* NiAg$_8$ (I4/mmm), neutral H interstitial defect (H$_\text{i}$), calculated in a cell of 27 atoms: DFT-LDA density of electronic states g(E) within roughly 0.4 eV on either side of the Fermi level 0.353 states/eV per atom
* RuB2 (Pmmn), Sn substituting for Ru, 1 in 8: TM density of electronic states g(E) within roughly 0.4 eV on either side of the Fermi level 0.318 states/eV per atom
* Ti$_2$PdZn (I4/mmm), Ti-site Mg (Mg$_\text{Ti}$), substituted fraction x = 1/18: SOGGA density of electronic states g(E) within roughly 0.4 eV on either side of the Fermi level 1.090 states/eV per atom
* Ta$_4$NbMo$_2$C$_7$ (Cm), neutral C vacancy (V$_\text{C}$) (next to 1 Mo, 2 Nb and 3 Ta), calculated in a cell of 42 atoms: r2SCAN meta-GGA density of electronic states g(E) within roughly 0.4 eV on either side of the Fermi level 0.382 states/eV per atom
* Nb3CrAl2C2 (P3m1), Sn substituting for Al (15-fold site), 1 in 8: GGA-PBEsol density of electronic states g(E) within roughly 0.4 eV on either side of the Fermi level 0.537 states/eV per atom
* HfV3Al2C2 (P3m1), Mo substituting for V (site 3 of 3), 1 in 12: r2SCAN meta-GGA density of electronic states g(E) within roughly 0.4 eV on either side of the Fermi level 0.487 states/eV per atom
* LaYBi$_2$ (R$\bar{3}$m): r²SCAN+SOC density of electronic states g(E) within roughly 0.4 eV on either side of the Fermi level 0.175 states/eV per atom
* RuRh7 (Fm-3m), neutral Ru vacancy, 32-atom cell: r2SCAN meta-GGA density of electronic states g(E) within roughly 0.4 eV on either side of the Fermi level 1.200 states/eV per atom
* NbRhCo$_2$ (P4/mmm), Rh-site Cu (Cu$_\text{Rh}$), substituted fraction x = 1/8: r²SCAN+rVV10 (remark: doubtful: the cells may differ in a second way, such as a distortion that only some of them made, so their differences needn't come from the stated change) density of electronic states g(E) within roughly 0.4 eV on either side of the Fermi level 0.754 states/eV per atom
* Y4Ni3Bi8 (P-4m2), neutral Ni vacancy (site 3 of 3), 30-atom cell: r2SCAN meta-GGA density of electronic states g(E) within roughly 0.4 eV on either side of the Fermi level 0.554 states/eV per atom
* Ru$_3$Pd$_2$Ni$_3$Ge$_8$ (Pm), neutral Ru self-interstitial (Ru$_\text{i}$), calculated in a cell of 32 atoms: HSE06 hybrid DFT density of electronic states g(E) within roughly 0.4 eV on either side of the Fermi level 0.220 states/eV per atom
* W$_2$B (I4/mcm), B-site P (P$_\text{B}$), substituted fraction x = 1/8: HISS density of electronic states g(E) within roughly 0.4 eV on either side of the Fermi level 0.383 states/eV per atom
* Mg$_9$In$_4$ (I4/m): HSE12s density of electronic states g(E) within roughly 0.4 eV on either side of the Fermi level 0.346 states/eV per atom
* 1T-TaS$_2$ (P$\bar{3}$m1), S-site I (I$_\text{S}$), 25% I doping: HSEsol+SOC density of electronic states g(E) within roughly 0.4 eV on either side of the Fermi level 0.424 states/eV per atom
* La$_2$Cu$_2$Al$_5$Ga (Amm2): r2SCAN meta-GGA density of electronic states g(E) within roughly 0.4 eV on either side of the Fermi level 0.278 states/eV per atom, arithmetic mean of the Voigt and Reuss shear moduli 59.53 GPa, modulus of elasticity (Hill average) 145.4 GPa, mixing enthalpy with respect to I4mm LaCuGa$_3$ and I4mm LaCuAl$_3$ -23.08 meV per atom, VRH Poisson's ratio 0.221, longitudinal sound velocity v$_l$ (polycrystalline) 5.654 km s⁻¹
* rock-salt ScS, Sc-site Co (Co$_\text{Sc}$), substituted fraction x = 1/16: mBEEF density of electronic states g(E) within roughly 0.4 eV on either side of the Fermi level 0.510 states/eV per atom
* Y2Pd9Te (P4/mmm): r²SCAN+D3(BJ)-ATM density of electronic states g(E) within roughly 0.4 eV on either side of the Fermi level 0.490 states/eV per atom
* Mn3Fe4 (R3), Ni substituting for Fe (site 2 of 2), 1 in 20: HISS density of electronic states g(E) within roughly 0.4 eV on either side of the Fermi level 0.308 states/eV per atom, spin polarization near E$_F$ -18.36 %, total magnetic moment per cell 122.1 μ_B, largest on-site spin moment 4.248 μ_B
* C1 Ga2 Mn2 Y1 (P4/mmm), neutral V_C center, 24-atom cell: r2SCAN meta-GGA density of electronic states g(E) within roughly 0.4 eV on either side of the Fermi level 0.460 states/eV per atom, spin polarization near E$_F$ 16.65 %, total magnetic moment per cell 22.55 μ_B, largest on-site spin moment 2.999 μ_B
* W (Im$\bar{3}$m), substitutional Bi dopant (Bi$_\text{W}$), substituted fraction x = 1/32: GGA-PBEsol density of electronic states g(E) within roughly 0.4 eV on either side of the Fermi level 0.504 states/eV per atom
* Ba2Pt3AgSn4 (P-4m2): mBEEF density of electronic states g(E) within roughly 0.4 eV on either side of the Fermi level 0.483 states/eV per atom
* Cu$_8$Al$_3$ (C2/m): r2SCAN meta-GGA density of electronic states g(E) within roughly 0.4 eV on either side of the Fermi level 0.264 states/eV per atom
* AuCu$_5$Ga$_2$ (I4/mmm), neutral Cu-on-Ga antisite (Cu$_\text{Ga}$), calculated in a cell of 32 atoms: optPBE-vdW density of electronic states g(E) within roughly 0.4 eV on either side of the Fermi level 0.302 states/eV per atom
* HfZr$_2$NbZn$_8$ (Cm), neutral Zr vacancy (V$_\text{Zr}$) (next to 1 Nb, 12 Zn and 3 Zr), calculated in a cell of 36 atoms: GGA-PBEsol density of electronic states g(E) within roughly 0.4 eV on either side of the Fermi level 0.804 states/eV per atom